First-principles data

According to HSE06-D3(BJ)//r²SCAN+rVV10, the reaction O-Ru(EtCp)* + H2O → O-Ru(OH)* + EtCpH (co-reactant's ligand exchange; following O-H* + Ru(EtCp)(dmpd) → O-Ru(EtCp)* + Hdmpd; the grafted Ru is bonded to one O and one OH of the surface; dmpd = 2,4-dimethylpentadienyl) on α-cristobalite SiO2(101) with 4.9 single silanols per nm² (1.63 nm² cell) (remark: not checked against measurements) has an adsorption energy before reaction (negative if bound) of -0.87 eV, a reaction energy (from the separated reactants to the separated products) of 2.91 eV, a reaction energy (from the separated reactants to the adsorbed products, before desorption) of 0.09 eV and a desorption energy of the gaseous product of 2.82 eV. According to HSE06-D3(BJ)//r²SCAN+rVV10, the etch step (*Si)2(*SiH)GeH + HCl(g) → (*Si)(*SiH)GeHCl + *SiH (HCl breaking the Ge-Si back bond) on H-terminated Si₀.₅Ge₀.₅(100)-(2×1) surface with one H per dimer atom (bonded neighbors of one Ge in the initial state: H (1.54 Å), Si (2.40 Å), Si (2.41 Å), Si (2.44 Å), lateral cell area 1.22 nm²) (remark: not checked against measurements; one random arrangement of the alloy) has an adsorption energy before reaction (negative if bound) of -0.24 eV and a reaction energy (from the separated reactants to the product, at the best site found) of 0.06 eV. According to HSE06-D3(BJ)//r²SCAN+rVV10 with a ωB97M-V cluster correction, the reaction AsH3(g) + H* → AsH2* + H2(g) (exchange with a surface group; the two bonds swap partners) at a surface Ge atom on H/Ge(111) (lateral cell area of 1.25 nm²) (remark: not checked against measurements) has an adsorption energy before reaction (negative if bound) of -0.21 eV, a reaction energy (from the separated reactants to the separated products) of -0.55 eV, a reaction energy (from the separated reactants to the adsorbed products, before desorption) of -0.60 eV and a desorption energy of the gaseous product of 0.04 eV. At the r²SCAN+rVV10 level, the etch step (*Si)2(*SiCl)SiCl + Cl2(g) → (*Si)2SiCl2 + *SiCl2 (Cl2 breaking the Si-Si dimer bond) on Si(100)-(2×1):Cl with one Cl on each dimer atom (A = 1.18 nm² per surface cell) (remark: not checked against measurements) shows an adsorption energy before reaction (negative if bound) of -0.18 eV and a reaction energy (from the separated reactants to the product) of -1.62 eV. At the HSE06-D3(BJ)//r²SCAN+rVV10 level, the etch step (*C)3SiH + HF(g) → (*C)2SiHF + *CH (HF breaking the Si-C back bond) on H/4H-SiC(0001) at a coverage of one H on every surface Si site (0.98 nm² slab model) (remark: not checked against measurements; on the hexagonally stacked one of this polytype's two terraces) shows an adsorption energy before reaction (negative if bound) of -0.11 eV and a reaction energy (from the separated reactants to the product) of 0.61 eV. According to HSE06-D3(BJ)//r²SCAN+rVV10, the ligand transfer F* + Al(CH3)3 → CH3* + AlF(CH3)2, which hands CH3 to a top Sr atom (originally bonded to 7 F) on (111) facet of SrF₂ (A = 1.29 nm² per surface cell) (remark: not checked against measurements) has an adsorption energy before reaction (negative if bound) of -1.88 eV. At the RPBE//r²SCAN+rVV10 level, the reaction N-H* + SiMe3(NMe2) → N-SiMe3* + HNMe2 (first ligand exchange) on aminated monoclinic HfO2(001), with 3.8 bridging NH2 and 3.8 bridging OH per nm² (1.06 nm² cell) (remark: not checked against measurements) shows an adsorption energy before reaction (negative if bound) of 0.37 eV, a reaction energy (from the separated reactants to the separated products) of 0.28 eV, a reaction energy (from the separated reactants to the adsorbed products, before desorption) of 0.63 eV and a desorption energy of the gaseous product of -0.35 eV. At the HSE06-D3(BJ)//r²SCAN+rVV10 level, the reaction N-SiH3* + N → N-SiH2* + NH (hydrogen abstraction by a radical; following N-H* + SiH3(NiPr2) → N-SiH3* + HNiPr2; the grafted Si is bonded to one NH of the surface) on β-Si3N4(0001) with 6.0 NH2 and 6.0 NH per nm² (1.50 nm² cell) (remark: not checked against measurements; no other adsorption site was searched) shows an adsorption energy before reaction (negative if bound) of -0.09 eV. According to RPBE//r²SCAN+rVV10, the ligand transfer F* + Zn(CH3)2 → CH3* + ZnF(CH3), which hands CH3 to a top Zn atom (originally bonded to 4 F and 1 O) on F-terminated wurtzite ZnO(101̄0) with 11.9 F/nm² (A = 1.34 nm² per surface cell) (remark: not checked against measurements; the surface is metastable, as it has a lower form) has an adsorption energy before reaction (negative if bound) of 0.50 eV and a reaction energy (from the separated reactants to the separated products, in the surface's lowest form found) of 0.13 eV. According to r²SCAN+rVV10, the etch step *AsH + HCl(g) → Cl (on 2 Ga) + *AsH-H (HCl splitting its H-Cl bond) on GaAs(100)-(2×2), ending in As dimers with one H each (A = 1.28 nm² per surface cell) (remark: not checked against measurements) has an adsorption energy before reaction (negative if bound) of -0.33 eV and a reaction energy (from the separated reactants to the product) of -0.68 eV. At the RPBE//r²SCAN+rVV10 level, the ligand transfer F* + SiHCl(CH3)2 → Cl* + SiHF(CH3)2, which hands Cl to a top Ga atom (originally bonded to 3 F and 2 O) on (010) surface of fluorinated β-Ga₂O₃, 11.6 F atoms/nm² (A = 1.37 nm² per surface cell) (remark: not checked against measurements; the surface is metastable, as it has a lower form) shows an adsorption energy before reaction (negative if bound) of 0.10 eV and a reaction energy (from the separated reactants to the adsorbed products, before desorption) of 1.01 eV.